Computed values

We ran DFT (PBEsol) on monoclinic intermetallic Lu3Pd6AgAu2 in C2/m, no. 12 and found that its bulk modulus B is 152 GPa.

We ran DFT (PBEsol) on Sr8SbAs3 in Amm2 and found that its bulk modulus B is 32 GPa.

When triclinic intermetallic Au6Zn2Cu in P-1, no. 2 is calculated with DFT (r2SCAN), the bulk modulus B is 142 GPa.

We ran hybrid DFT (HSE06) on tetragonal CaCo2SiSb in I4mm, no. 107 (-2.4% equibiaxial strain in (001)) and found that its mean atomic volume is 16 Å3/atom.